Simulation summary

[r2SCAN+rVV10] Sc2Se2Te (R3m, rhombohedral): hole mass (harmonic mean over directions) = 0.479 m_e
[LDA] YSbO3 (R3m, rhombohedral) (remark: doubtful): hole mass (harmonic mean over directions) = 2.103 m_e
[TM] Be3Mg2CdSe6 (C2, monoclinic): hole mass (harmonic mean over directions) = 0.444 m_e, energy of mixing from BeMgSe2 and BeCdSe2 in the P-4m2 structure = -0.916 meV/atom
[PBEsol] In2AlAs3 (C2221, orthorhombic): hole mass (harmonic mean over directions) = 0.078 m_e, shear modulus (Hill average) = 30.51 GPa, Young's modulus (Hill average) = 78.42 GPa, Poisson's ratio (Hill average) = 0.285, Vickers hardness (empirical estimate) = 4.607 GPa
[mTASK] Mg2CdZn3Te6 (P3m1): hole mass (harmonic mean over directions) = 0.418 m_e
[HSE06] CrIn2SbO8 (Cmmm, orthorhombic): hole mass (harmonic mean over directions) = 1.794 m_e, largest spin moment on one atom = 1.080 μB
[WC] Cs2CdSnCl6 (Fm-3m, cubic): hole mass (harmonic mean over directions) = 0.584 m_e
[LDA] Al4P2AsSb (P3m1, trigonal): hole mass (harmonic mean over directions) = 0.273 m_e
[PBEsol+D3+SOC] Cs2AuAs (Cmcm): hole mass (harmonic mean over directions) = 0.844 m_e
[r2SCAN] SrAl2O4 (Fd-3m, cubic): hole mass (harmonic mean over directions) = 2.028 m_e
[PBEsol] Ca3Nb2O8 (C2/m, monoclinic): hole mass (harmonic mean over directions) = 1.690 m_e, shear modulus (Hill average) = 39.28 GPa, Young's modulus (Hill average) = 102.8 GPa, Poisson's ratio (Hill average) = 0.309, longitudinal speed of sound in a polycrystal = 6.151 km/s
[OFR2] CaSnI4 (C2/m, monoclinic): hole mass (harmonic mean over directions) = 0.691 m_e
[r2SCAN] LaMnSbO6 (P312, trigonal) (remark: doubtful: two programs disagree under PBEsol): hole mass (harmonic mean over directions) = 2.809 m_e
[r2SCAN] Cd2Mg2ZnSe5 (R3m, rhombohedral): hole mass (harmonic mean over directions) = 0.424 m_e
[HSE06+D3(BJ)] Po3Se2S4 (P1, triclinic): hole mass (harmonic mean over directions) = 0.218 m_e, highest zone-centre vibration of the computed cell = 456.1 cm⁻¹, energy of mixing from PoSe2 and PoS2 in the C2/m structure = 7.795 meV/atom
[vdW-DF-cx] Mg2GeS4 (I-42m, tetragonal) (remark: doubtful): hole mass (harmonic mean over directions) = 1.646 m_e